amorphous-phase InGaZnO$_4$, O atom (bonded to 2 Ga and 1 Zn; 3.50 Å from the defect) at an O vacancy holding two H (charge 0; as two H on metals; the missing O was bonded to 2 Ga and 1 Zn; nearest metals Ga at 1.9 Å, Zn at 2.1 Å, Ga at 2.5 Å, Ga at 3.1 Å and Zn at 3.4 Å) by HSE06 on r2SCAN geometries (remark: such values missed their lab check; a learned potential made the glass) => ¹⁷O quadrupolar coupling constant C_Q 4.38 MHz